Calculated properties

formula & space group & case & functional & remark & result \\
\hline
NiCr5S8 & P2/m & at 600 K & r2SCAN meta-GGA & metallic, and in good metals electrons carry most of the heat; the lattice part leaves out scattering by electrons, so may be too high & intragranular κ_lat along the a axis (grain size 100 nm) 2.0 W/(m·K); lattice thermal conductivity κ_L of an individual 100 nm crystallite along the b axis 2.8 W/(m·K); c-axis lattice thermal conductivity of a single 100 nm grain 1.4 W/(m·K) \\
GdNiO₂ (gadolinium nickel oxide) & C2/m & - & PBEsol+U & - & static dielectric constant 11.7 \\
MoO₂Cl₂·H₂O & Pmn2₁ & n-type conduction & r2SCAN+SOC & - & thermopower at 600 K for a doping level of 1e+18 cm⁻³ -797 uV/K; thermopower at 600 K for a doping level of 1e+19 cm⁻³ -598 uV/K; thermopower at 600 K for a doping level of 1e+20 cm⁻³ -399 uV/K; thermopower at 600 K for a doping level of 1e+21 cm⁻³ -196 uV/K \\
BiAsTe3 & P21/m & - & HSE06+SOC & - & σ/τ (undoped, best-conducting axis, 300 K) 0.0024 ×10¹⁸ per Ω m s; σ/τ (undoped, best-conducting axis, 600 K) 0.31 ×10¹⁸ per Ω m s; σ/τ (undoped, best-conducting axis, 900 K) 1.9 ×10¹⁸ per Ω m s; σ_2/τ (undoped, 300 K) 0.0022 ×10¹⁸ per Ω m s; σ_2/τ (undoped, 600 K) 0.31 ×10¹⁸ per Ω m s; σ_2/τ (undoped, 900 K) 1.8 ×10¹⁸ per Ω m s \\